DFT results

At the DFT (r2SCAN) level, ordered Hf1.5Zr0.5N (P-3m1) shows a unscreened plasma energy of free electrons of 3.37 eV, a lowest plasmon of 16.57 eV, a sunlight absorbed by an opaque piece of 52 %, a daylight through a 10 nm film of 30 %, a width of hyperbolic range of 0.00 eV and a mean interband ε2 from 800 to 2500 nm of 19.
At the DFT (r2SCAN) level, Sc5ZrIn2 (Pbam) shows a resistivity times mean free path along worst axis of 32.4 ×10⁻¹⁶ Ω m² and a spin polarisation of current of -14 %.
According to DFT (r2SCAN), Mn2VTi6 (C2/m) has a nearest neighbours (V–Mn) of 2.54 Å and a nearest neighbours (Ti–Mn) of 2.70 Å.
According to r2SCAN+rVV10, Ga2SnTe (I-42d) has an energy above hull of 41 meV/atom, a cohesive energy of 3.18 eV/atom, a density of 5.43 g/cm³ and a formation energy with spin-orbit coupling of -0.163 eV/atom.
At the r2SCAN+U+rVV10 level, PuMnNaBr6 (P-31c) shows a volume of 30.7 Å³ per atom.
According to DFT (r2SCAN), IrTa4 (I4/m) has a resistivity times mean free path along worst axis of 12.6 ×10⁻¹⁶ Ω m².
According to DFT (r2SCAN), CrIrAl2 (Fm-3m) has a colour CIELAB (L*) of 68, a colour CIELAB (a*) of 2, a colour CIELAB (b*) of 0.00 and a colour CIELAB (C*) of 2.
According to DFT (r2SCAN), Al7Zn2 (P-31m) has an electrons per atom (filled shells, Zn 3d) of 9.9, a band centre from the Fermi level (filled shells, Zn 3d) of -7.94 eV, an electrons per atom (filled shells, Al 3p) of 2.3 and a band centre from the Fermi level (filled shells, Al 3p) of -4.53 eV.